Formula & Space group & Case & Functional & Shortest helium-silicon distance [Å] & Separation of the helium atom from the closest ideal He-neighboring silicon lattice site [Å] & Helium hopping distance [Å] \\
\hline
tungsten disilicide & No. 139 & helium hopping between interstitial positions, at the highest saddle for diffusion within the (001) plane, He next to 2 Si & DFT-r2SCAN & 1.62 & 1.18 & 1.20 \\